First-principles data

Nb1 S4 Sn1 (space group P3m1), Al dopant on a Nb site, sublattice concentration 1/4 by r²SCAN => density of electronic states g(E) within roughly 0.4 eV on either side of the Fermi level 0.220 states/eV per atom
Sn1 Te8 Ti2 Zr1 (space group P2/m), Al dopant on a Sn site, sublattice concentration 1/4 by GGA-PBE => density of electronic states g(E) within roughly 0.4 eV on either side of the Fermi level 0.482 states/eV per atom